First-principles data

| compound | space group | case | method | mean Pt 4f7/2 core-level shift due to screening [eV] |
|---|---|---|---|---|
| Pm$_2$Pt$_4$P$_3$ | I-4m2 | - | r²SCAN | 0.75 |
| Pt$_4$SiBi$_2$ | P4/nmm | element: Pt | r²SCAN | 0.64 |